Calculated properties

At the PBEsol on r2SCAN geometries level, Li migration by the vacancy mechanism in TiAl3 in I4/mmm (on Al's site, paired with a vacancy of Al) (remark: the same calculation in r2SCAN missed its lab check; an upper bound) shows an activation energy of diffusion at a fixed vacancy concentration of 0.80 eV. At the r2SCAN-D4//ωB97X-D3(BJ) level, gaseous Si(SiCl3)Cl2 (name: dichloro(trichlorosilyl)silicon) shows an adiabatic ionization energy of 7.64 eV. According to rev-vdW-DF2, the band of the Si-N stretch of NH2 bonded to Si (mixed with the motion of the slab's own bonds; one mode per cell) at the reacting site after the step N-H* + Hf(NMe2)4 → N-Hf(NMe2)3* + HNMe2 on (0001) face of beta-Si3N4 carrying 6.0 NH2 sites and 6.0 NH sites per nm² (lateral cell size 1.5 nm²) (remark: such values missed their lab check in r2SCAN+rVV10; the product may have lower forms) has a harmonic wavenumber of 836 cm-1. At the DFT-PBEsol level, Mo substituting for Al at the Σ5 (310)[001] symmetric tilt grain boundary in RuAl with the CsCl structure (Γ = 1/0.84 atoms/nm²) (remark: not checked against measurements) shows a Rice-Wang change in the work of separation per solute atom (negative if embrittling) (solute at its most stable site on either fracture surface) of -0.18 eV. According to PBE0-D3(BJ), gaseous Co(Me-amd)2 (Me-amd: N,N'-dimethylacetamidinate) (remark: a ground state's spin is unsure) has an energy of the doublet relative to the quartet of 25.1 kJ/mol. According to HSE06 ΔSCF, an O atom (bonded to 1 H at 0.97 Å, 2 Hf at 2.17 to 2.27 Å and 1 Zn at 2.22 Å; bonded to the added H; 1.2 Å into the amorphous HfO2 from the interface) at an O vacancy with added H (charge +1; 0.4 Å into the amorphous HfO2 from the interface) in a stack of amorphous HfO2 on amorphous In3GaZn2O8 (remark: atoms' shifts narrowly missed their lab check; one small model of the interface; atoms move off their sites; the passivant doesn't stay bonded at the defect) has a core-level O 1s binding-energy shift (relative to the same atom without the defect) of 2.24 eV. At the PBEsol on r2SCAN+rVV10 geometries level, the 8-formula-unit BaZrO3 perovskite supercell with 6 Ca substituted for Ba (one quasi-random atomic arrangement, vanishing stress tensor, symmetry P42mc, pseudo-cubic axes a, b, c from shortest to longest) (remark: not checked against measurements) shows a mean Born effective charge of Ca along a of 2.45 e, a mean Born effective charge of Ca along b of 2.51 e, a mean Born effective charge of Ca along c of 2.51 e, a mean Born effective charge of Ba along a of 2.74 e, a mean Born effective charge of Ba along b of 2.64 e and a mean Born effective charge of Ba along c of 2.64 e. At the transition-state theory on HSE06-D3(BJ)//r2SCAN+rVV10 level, tetrakis(dimethylamido)molybdenum adsorbed on a-SiO2 with an OH site density of 4.1 sites/nm² (lateral cell area: 1.45 nm²) (remark: not checked against measurements; one patch of a glass that a learned potential made; the slab has a lower form) shows a Arrhenius activation energy of molecular desorption (250 °C) of 1.34 eV, a log10 of the rate constant of molecular desorption in s⁻¹ (150 °C) of 3.7, a log10 of the rate constant of molecular desorption in s⁻¹ (250 °C) of 6.7, a log10 of the rate constant of molecular desorption in s⁻¹ (350 °C) of 8.8 and a log10 of the rate constant of molecular desorption in s⁻¹ (450 °C) of 10.3. According to r2SCAN+rVV10, Mo(C6H6)2 on the bare Ta-terminated θ-TaN(0001) surface (molecular adsorption, coverage 1.12 nm⁻²) (remark: this method missed its lab check; partly dissociated, with a bond stretched by over 18%; the surface is metastable, as it has a lower form) has an adsorption energy (negative if bound) of -4.95 eV. According to DFT-r2SCAN, an O atom (bonded to 4 In at 2.13 to 2.39 Å) in a-InGaZnO (In:Ga:Zn = 4:2:3) (melt-quench model no. 3, without defects) (remark: such values missed their lab check; a learned potential made the glass) has a quadrupole coupling C_Q of ¹⁷O of 3.20 MHz and a field-gradient asymmetry η of 0.41. At the ωB97M-V//PBE0-D3(BJ) level, the gas-phase reaction SiH2F2 → SiH2F + F shows a bond dissociation enthalpy at 298 K of 663.0 kJ/mol, a Gibbs energy of reaction at 298 K and 1 bar of 619 kJ/mol, a Gibbs energy of reaction at 500 K and 1 bar of 589 kJ/mol and a Gibbs energy of reaction at 700 K and 1 bar of 559 kJ/mol. According to rev-vdW-DF2//r2SCAN+rVV10, the reaction O-H* + HfI4 → O-HfI3* + HI at a full inhibitor layer of ethanol (bound by EtOH + OH* → C2H5O* + H2O; 5.9 per nm²) on a-HfO2 with an OH site density of 6.7 sites/nm² (lateral cell area: 1.19 nm²) (remark: not checked against measurements; one patch of a glass that a learned potential made; the separated products may be too high) has a reaction energy (from the separated reactants to the separated products) of 0.18 eV. According to r2SCAN-D4//ωB97X-D3(BJ), the gas-phase dissociative electron attachment e⁻ + InBr3(OMe2) → InBr2(OMe2)⁻ + Br (remark: not checked against measurements) has a thermochemical threshold energy at 0 K of 0.60 eV. At the r2SCAN with a full core hole level, the O atom (of those within 4 Å) whose 1s level changes most at an O vacancy (charge 0) in non-crystalline InGaZnO4 formed by cooling at 270 kelvin per picosecond (remark: such values missed their lab check; a learned potential made the glass; some sites aren't minima in HSE06; some sites include a lasting rearrangement of the glass) shows a shift of the centroid of the O K-edge absorption (relative to the same atom without the defect, mean over 16 sites) of -0.05 eV, a shift of the centroid of the O K-edge absorption (relative to the same atom without the defect, lowest of 16 sites) of -0.41 eV, a shift of the centroid of the O K-edge absorption (relative to the same atom without the defect, highest of 16 sites) of 0.26 eV and a scatter (1σ) of the shift of the centroid of the O K-edge absorption (over 16 sites) of 0.18 eV. According to harmonic transition-state theory on RPBE//rev-vdW-DF2, the reaction Mo(HN(CH3)2)(N(CH3)2)N* → Mo(N(CH3)2)N* + HN(CH3)2* on Mo/N-terminated β-Mo2N(001) has a log10 of the forward rate constant in s⁻¹ (200 °C) of 3.7, a log10 of the forward rate constant in s⁻¹ (300 °C) of 5.4, a log10 of the forward rate constant in s⁻¹ (400 °C) of 6.7 and a log10 of the backward rate constant in s⁻¹ (300 °C, per site at unit coverages) of 3.9. According to optB88-vdW//rev-vdW-DF2, atomic boron adsorbed as a layer on Ni(111) (simulation cell of 0.85 nm² in the surface plane) (remark: not checked against measurements; lies above a mixture of thinner and denser layers in rev-vdW-DF2) has a mean formation energy per adsorbate (16.5 per nm², against BH3(g) and H2(g)) of -0.95 eV and a mean formation energy per adsorbate (18.9 per nm², against BH3(g) and H2(g)) of -0.99 eV. According to ωB97M-V//ωB97X-D3(BJ), the gas-phase ion-pair formation e⁻ + Sn(iPr) → Sn⁻ + iPr⁺ + e⁻ (remark: not checked against measurements) has a thermochemical threshold energy at 0 K of 7.97 eV. According to rev-vdW-DF2, Zn(acac) adsorbed on Ru(0001) (acac: acetylacetonate) has a longest Zn-O bond length within the adsorbate of 2.10 Å and a C-O bond length within the adsorbate of 1.33 Å. According to DFT-r2SCAN, cubic CrGa4 in Im-3m (cell and coordinates from the r²SCAN meta-GGA) has a ballistic conductance per area (across the (001) plane) of 0.0683 ×10¹⁵ S/m², a ballistic conductance per area (across the (110) plane) of 0.0684 ×10¹⁵ S/m² and a ballistic conductance per area (across the (111) plane) of 0.0704 ×10¹⁵ S/m². According to r2SCAN on HSE06 geometries, Ni on the Si site (Ni_Si) in 4H-SiC in P63mc (4H polytype, charge 0, spin 1, on the hexagonal site of Si, about Cs symmetry, nucleus: C with 4 Si at 1.88 to 1.89 Å, 4.75 Å from the atom with the most spin) (remark: in a test radical the isotropic part was over 25% off the all-electron value) has an isotropic ¹³C hyperfine coupling a of 6.42 MHz and an axial ¹³C hyperfine coupling b (A∥ = a + 2b) of 1.31 MHz. At the LC-ωPBE-D3(BJ)/SMD//B3LYP-D4 level, the reaction of the HF2⁻ anion with Sn(OH)3–OSn(OH)3 (model compound for SnO2) that cleaves the Sn–O linkage in water (pathway with the entering group first bound to the metal, at 1 M etchant with 3 more explicit waters) (remark: this method missed its lab check; includes the metal's uptake of water; the metal may hold too few waters; forms with a further bridge, which can be much lower, were left out) shows a Gibbs energy of the product complex relative to the separated reactants (25 °C) of -95.5 kJ/mol. At the RPBE//rev-vdW-DF2 level, the reaction BF3* → BF2* + F* on Rh(111) (remark: not checked against measurements) shows a reaction energy (each species adsorbed separately) of 1.24 eV. At the r2SCAN+rVV10 level, yttrium and niobium co-doped ZrO2, monoclinic P21/c polymorph, 6.25% and 6.25% of cation sites respectively (on a (001) polar-phase template at +2% epitaxial strain, in its own energetically favored orientation, one Zr28Y2Nb2O64 quasirandom configuration) (remark: not checked against measurements) shows a mean static permittivity (at fixed strain) of 20.4, a static permittivity normal to the film (at fixed strain, with its long axis in the film's plane and its twofold axis in the film's plane) of 23.3, a mean optical permittivity of 4.90, a lowest principal static permittivity (at fixed strain) of 16.8, a middle principal static permittivity (at fixed strain) of 21.0 and a highest principal static permittivity (at fixed strain) of 23.4. At the r2SCAN+rVV10 level, the reaction SiH3CH3(g) → SiH2CH3* + H* (dissociative adsorption) at the two atoms of one dimer (bare Si and bare Si) on clean Si(001)-2×1, with one Ge atom in the nearest like top site that isn't bonded to the site (2.36 nm² cell) shows a zero-point correction to the activation barrier (from the adsorbed state) of -0.02 eV, a zero-point correction to the transition-state energy (relative to the separated reactants) of 0.01 eV, a zero-point correction to the adsorption energy before reaction of 0.03 eV and a zero-point correction to the reaction energy (from the separated reactants to the product) of 0.04 eV. According to transition-state theory on r2SCAN+rVV10 (no better than guessing on published processes), the initial uptake of WCl5 after the inhibitor aniline (100 Pa; a full layer wherever it stays) on pristine TiN(100) against an amorphous SiO2 surface carrying 4.1 OH groups per nm² (under 10 Pa of precursor) (remark: this method missed its lab check on sticking probabilities; first steps on ideal surfaces, not a film's selectivity; one patch of a glass that a learned potential made; the limits are for a further step that takes 1 s or no time; the slab has a lower form; this approach missed its lab check on selectivity; uptake on TiN(100) is rough) has a lower limit of log10 of the uptake rate on TiN(100) over that on SiO2 (250 °C) of -14.7, a lower limit of log10 of the uptake rate on TiN(100) over that on SiO2 (400 °C) of -15.1, a lower limit of log10 of the uptake rate on TiN(100) over that on SiO2 (550 °C) of -15.0, a upper limit of log10 of the uptake rate on TiN(100) over that on SiO2 (250 °C) of 0.1, a upper limit of log10 of the uptake rate on TiN(100) over that on SiO2 (400 °C) of 0.7 and a upper limit of log10 of the uptake rate on TiN(100) over that on SiO2 (550 °C) of 1.2. At the PBEsol at r2SCAN's lattice level, a H interstitial (H_i) in ZnSe (defect charge +1, point group C3v) shows a bond length H-Se (at the defect, 64-site cell, one k-point) of 1.497 Å. According to r2SCAN+rVV10, AlMeCl2 adsorbed on bare NiSi(010), in the setting Pnma, whose b is the shortest axis (coverage 0.89 per nm², intact) (remark: not checked against measurements; the thin slab distorts; counts from the monomer, though the vapour can be largely dimers; the surface is metastable, as it has a lower form; at best metastable, as a reacted form is lower in r2SCAN+rVV10) has an adsorption energy (negative if bound) of -2.12 eV. At the harmonic transition-state theory on r2SCAN+rVV10//rev-vdW-DF2 level, the reaction SiHCl* → SiCl* + H* on Si-terminated ZrSi2(021) (axes c < a < b) (remark: the same calculation in rev-vdW-DF2 missed its lab check on barriers; the barrier may be too low, as DFT didn't follow the whole path) shows a log10 of the forward rate constant in s⁻¹ (200 °C) of 11.4, a log10 of the forward rate constant in s⁻¹ (300 °C) of 11.7, a log10 of the forward rate constant in s⁻¹ (400 °C) of 11.8 and a log10 of the backward rate constant in s⁻¹ (300 °C, per site at unit coverages) of 5.8. According to ωB97X-D3(BJ), the gas-phase reaction MoOCl4 + Si(NH2)(OSiH3)3 → Mo(OSi(OSiH3)3)(NH2)Cl4 (second reactant: a molecular model of an amino group on oxide; surface modeled: silicon oxynitride) has a Hirshfeld charge on the Mo in the first reactant of 0.82 e, a Si-N distance (reacting bond in the second reactant) of 1.70 Å, a Si-N Mayer bond order (reacting bond in the second reactant) of 1.31 and a Hirshfeld charge on the Si at the reaction site in the second reactant of 0.58 e. According to RPBE, F(ads) on bare Cu(100), atomic adsorption (0.99 adsorbates per nm²) has a shortest bond from adsorbate F to surface Cu of 2.00 Å. According to scalar-relativistic r2SCAN, a neutral F atom interacting with a neutral Al atom in vacuum (μ < 0 if Al is δ−, lowest-energy electronic solution found) has a dipole moment (0.35 Å apart) of -3.26 D, a dipole moment (0.4 Å apart) of -3.58 D, a dipole moment (0.45 Å apart) of -3.69 D, a dipole moment (0.5 Å apart) of -3.72 D, a dipole moment (0.6 Å apart) of -3.71 D and a dipole moment (0.7 Å apart) of -3.45 D. According to DFT-r2SCAN, a neutral Ta vacancy defect (Vac_Ta) in hexagonal Ta2AlC in P63/mmc (Ta chemical potential set to that of the pure element) (remark: not checked against measurements) has a formation energy of 3.30 eV.